First-principles data

Task: estimate the rev-vdW-DF2 result for Rh(Me-amd)(CO)2 adsorbed on Rh(111) precovered with 10.2 O per nm² (1.57 nm² cell, Me-amd: N,N'-dimethylacetamidinate).
Answer: shortest bond from adsorbate Rh to surface Rh 2.61 angstrom, nearest surface Rh distance from adsorbate N 2.19 angstrom, nearest surface Rh distance from adsorbate C 1.96 angstrom, maximum Rh-N bond length within the adsorbate 2.11 angstrom, maximum C-N bond length within the adsorbate 1.48 angstrom and maximum Rh-C bond length within the adsorbate 2.53 angstrom